Computed values

## BaCaCu8P4 (space group C2/m), +1.5% biaxial strain in the (100) plane, other dimensions held
PBEsol results
density of states within about 0.4 eV of the Fermi energy: 0.351 states/eV per atom
elastic strain energy: 3.584 meV per atom
mean in-plane normal stress in the tension-positive convention: 2.537 GPa

## FeRhPd2 (space group P4/mmm), on the lattice of FeRhNi2
WC results
magnetic moment per atom: 1.00 μB/atom